compound	case	method	remark	In 1s binding energy shift in the initial-state approximation, relative to the In mean in the pristine film [eV]	initial-state contribution to the In 1s binding energy shift, referenced to the same atom with no defect present [eV]
indium gallium oxide (amorphous, 2 In per 1 Ga)	In atom (bonded to 5 O; 2.89 Å from the defect) at interstitial H (charge -1; as H on metal; nearest metals In at 1.8 Å, In at 1.9 Å, In at 2.9 Å, In at 3.0 Å and Ga at 3.7 Å)	DFT (r2SCAN)	not checked against measurements; a learned potential made the glass; usually not the lowest form at this charge; without the cell's charged background, about 0.2 eV higher per unit of positive charge; with the core hole its sign may differ	-0.08	-0.37
indium zinc oxide (amorphous, 5 In per 1 Zn)	In atom (neighbours O at 2.07, 2.11, 2.11, 2.21 and 2.47 Å; nearest metal In at 3.05 Å; 2.14 Å from the defect) at an O vacancy (charge +2; the missing O was bonded to 3 In; nearest metals In at 2.1 Å, In at 2.1 Å, In at 2.7 Å, Zn at 3.0 Å and In at 3.8 Å)	DFT (r2SCAN)	not checked against measurements; a learned potential made the glass; without the cell's charged background, about 0.2 eV higher per unit of positive charge; with the core hole its sign may differ	0.68	0.48
indium zinc oxide (amorphous, 2 In per 1 Zn)	In atom (with a share of the trapped electrons; neighbours O at 2.07, 2.11 and 2.15 Å; nearest metal In at 2.94 Å; 3.76 Å from the defect) at an O vacancy holding one H (charge -1; as H on metal; the missing O was bonded to 3 In and 1 Zn; nearest metals In at 1.8 Å, In at 2.3 Å, Zn at 2.7 Å, In at 3.7 Å and In at 3.8 Å)	DFT (r2SCAN)	not checked against measurements; a learned potential made the glass; it may ionize in a larger cell; metals trap two of the electrons, and in HSE06 such forms are almost never as stable as charge +1; without the cell's charged background, about 0.2 eV higher per unit of positive charge; with the core hole its sign may differ	0.31	0.72